Calculated properties

HSE06 predicts that a complex of P-site S and In-site Be (SP–BeIn) in InP (charge-state-specific ground-state geometry) has a relaxation volume ΔV_rel of the 0 charge state of -23.9 Å3, a dE_f/dε for biaxial strain in the (001) plane, tension positive, q = 0 of 96 meV/%, a minimum ∂E_form/∂ε over orientations, uniaxial tension along [110] with lateral relaxation, charge state 0 of 44 meV/% and a dE_f/dε for uniaxial stress ∥ [110] (ε > 0 in tension, q = 0, max. over orientations) of 51 meV/%.
r2SCAN predicts that interstitial Be in rhombohedral LaAlO3 [R-3c] (in the lowest form on its migration path) (remark: rough, as the host's stress is far from linear; a rival form or path lies close; not checked against measurements) has a relaxation volume at charge +2, Fermi level at the top of the valence band of 11.5 Å3 and a charge-state +2 relaxation volume, Fermi level pinned to the conduction band edge of 9.6 Å3.
r2SCAN gives a H interstitial (H_i) in Ti5Si3 [No. 193] (energetically preferred site, H with 6 neighboring Ti) (remark: rough, from a coarse k-mesh) a relaxation volume of -0.5 Å3.
RPBE gives a Re-vacancy complex (VCo–ReCo) in hcp Co (at the lowest point of the migration energy curve) (remark: a rival form or path lies close; this method missed its lab check) a relaxation volume of -0.4 Å3.
r2SCAN predicts that F interstitial migration in Zr [No. 194] (at the highest-energy saddle point for 3D diffusion, F coordinated by 4 Zr) (remark: rough, from a coarse k-mesh) has a relaxation volume of 11.5 Å3.
r2SCAN gives carbon trapped by the nitrogen vacancy in Ta4N3 [No. 139] (lowest-energy N site, C coordinated to 6 Ta) (remark: rough, from a coarse k-mesh) a relaxation volume of 1.2 Å3.
r2SCAN predicts that a K interstitial (K_i) in cubic Y2O3 (at the lowest point of the migration energy curve) (remark: not checked against measurements) has a relaxation volume at charge +1, Fermi level at the top of the valence band of 13.8 Å3 and a charge-state +1 relaxation volume, Fermi level pinned to the conduction band edge of 18.1 Å3.
HSEsol gives Ca on Ga's site next to Si on Ga's site in β-Ga2O3 [C2/m] (in its lowest form at each charge) (remark: not checked against measurements) a relaxation volume ΔV_rel of the 0 charge state of 7.3 Å3, a dE_f/dε for biaxial strain in the (001) plane, tension positive, q = 0 of -163 meV/% and a dE_f/dε (uniaxial stress ∥ [100], tensile ε > 0, q = 0) of -46 meV/%.